Computed values

Mg₅CdZn₂O₈ in P4/mmm, tetragonal by PBEsol → E_form -2.20 eV per atom